At the r2SCAN+rVV10 level, the band of the bend of OH bonded to two Hf (the 2nd highest in wavenumber of 5 such; 2 modes per cell) at the reacting site after the step O-H* + HfI4 → O-HfI3* + HI on hydroxylated monoclinic HfO2(-111) with terminal and bridging OH densities of 2.3 and 2.3 nm⁻² respectively (lateral cell size 1.3 nm²) (remark: not checked against measurements; the product may have lower forms) shows an infrared intensity (per cell, field normal to the surface) of 42 km/mol.
According to r2SCAN+rVV10, a surface Ru atom (bonded to H and 9 Ru, and to C of the adsorbate; level with the adsorbate-free surface's top heavy atom) beside intact adsorbed CH2 on clean (0001) surface of ruthenium (θ = 0.99 nm⁻²) has a bond length Ru-H of 1.80 Å, a shortest bond length Ru-Ru of 2.58 Å, a longest bond length Ru-Ru of 2.79 Å and a bond length Ru-C (to the adsorbate) of 2.14 Å.